First-principles data

Within PET-OMat-S (machine-learned potential), GaAl3N2As2 (P3m1) is found to have a formation energy of -0.37 eV/atom.
Within r2SCAN, In$_5$B$_2$AsSb$_6$ (R3m, #160) is found to have a formation energy of 0.11 eV/atom.
Ca$_4$Te$_3$O (Pm$\bar{3}$m, #221) was studied in LDA (remark: doubtful: it includes the strain energy of another functional's geometry), where its formation energy equals -1.65 eV/atom.
Within r2SCAN, Rb$_2$KIrCl$_6$ (I4/m, #87) is found to have a formation energy of -1.66 eV/atom.
In2Ga2AlSb5 (Imm2) was studied in PET-OMAD-S+D3(BJ) (machine-learned potential), where its formation energy equals -0.02 eV/atom.
ordered Hg$_{0.375}$Zn$_{0.625}$S (P3m1, #156) was studied in r2SCAN+D3(BJ)+SOC (remark: doubtful: it includes the strain energy of another functional's geometry), where its formation energy equals -0.72 eV/atom.
Within HSE06, Al$_4$CN$_2$O (I$\bar{4}$2m, #121) (remark: doubtful: it includes the strain energy of another functional's geometry) is found to have a formation energy of -1.43 eV/atom.
LiGaSbH (P3m1, #156) was studied in r2SCAN+D3(BJ) (remark: doubtful: it includes the strain energy of another functional's geometry), where its formation energy equals -0.22 eV/atom.
Within MACE-MPA-0 (machine-learned potential), V2GaC (R3m) is found to have a formation energy of -0.52 eV/atom.
Sr$_2$YSbO$_6$ (C2/m, #12) was studied in MACE-MPA-0 (machine-learned potential), where its formation energy equals -2.84 eV/atom.
Within PBEsol, Rh$_2$Cu$_3$ (R$\bar{3}$m, #166) is found to have a formation energy of 0.27 eV/atom.
Sc$_3$VO$_4$Br$_4$ (Fmm2, #42) was studied in r2SCAN+D3(BJ)-ATM, where its formation energy equals -2.89 eV/atom.
Within r2SCAN, HfW2Si2C5 (R3m) is found to have a formation energy of 0.17 eV/atom.
Nb$_3$Cu (Cmmm, #65) was studied in HSE06 (remark: doubtful: it includes the strain energy of another functional's geometry), where its formation energy equals 0.05 eV/atom.
Within HSE06, RuCu2 (Cmcm) (remark: doubtful: it includes the strain energy of another functional's geometry) is found to have a formation energy of 0.33 eV/atom.
Within PET-OMAD-S (machine-learned potential), Mo3IrAgAl3 (P3m1) is found to have a formation energy of -0.03 eV/atom.
RbBaP (P6$_3$/mmc, #194) was studied in AM05, where its formation energy equals -0.74 eV/atom.
Y$_2$ScZrP$_4$ (P2/m, #10) was studied in PBEsol, where its formation energy equals -1.61 eV/atom.
Within vdW-DF3-opt2, La$_3$As$_2$P (P$\bar{3}$m1, #164) is found to have a formation energy of -1.59 eV/atom.
Ta2RuCN2 (Pm) was studied in PBEsol, where its formation energy equals -0.33 eV/atom.
Within HSE06, SrPtZn (P$\bar{6}$m2, #187) (remark: doubtful: it includes the strain energy of another functional's geometry) is found to have a formation energy of -0.74 eV/atom.
Zr3Al (Pmmn) was studied in r2SCAN, where its formation energy equals -0.28 eV/atom.
Within HSE06, ordered Ca$_2$SnSe$_{3.5}$S$_{0.5}$ (Pm, #6) is found to have a formation energy of -1.40 eV/atom.
Ba$_2$AuBi (Fm$\bar{3}$m, #225) was studied in RPA@r2SCAN, where its formation energy equals -1.01 eV/atom.